rev-vdW-DF2 run on a bilayer of H-MoSTe (S-Mo-Te from the bottom) on H-MoSTe (Te-Mo-S from the bottom) in AbA AcA stacking, sites lettered from the bottom, anions in capitals (remark: not checked against measurements; sensitive to the choice of valence shells) finished: E − E(AbA BaB) = 73.87 meV per unit cell, interlayer separation measured between the facing planes of atoms = 3.557 angstrom
HSE06-D3(BJ) on r2SCAN+rVV10 geometries run on a bilayer of H-WSTe (S-W-Te from the bottom) in AbA CbC stacking, sites lettered from the bottom, anions in capitals (remark: not checked against measurements; sensitive to the layer spacing, which this method didn't relax) finished: E − E(AbA BaB) = 41.45 meV per unit cell